Computed values

[HSE06] BaTiO3 (C2/c), (001) surface, 5.9 Å film: ionization potential (IP) = 6.43 eV